Simulation summary

We ran r²SCAN on the (10-11) surface of SrO (P63/mmc, no. 194) (remark: on (10−11), C next to Sr, H to O) and found that its energy of CH4's fragments side by side in r2SCAN is -0.26 eV.